Simulation summary

* lanthanum nitride (LaN) [No. 194]: rSCAN (remark: doubtful: it includes the strain energy of another functional's geometry) energy difference ΔE with respect to the wurtzite phase 263.4 meV atom⁻¹
* zinc-blende GaN [F-43m]: RPA@r²SCAN energy difference ΔE with respect to the wurtzite phase 5.21 meV atom⁻¹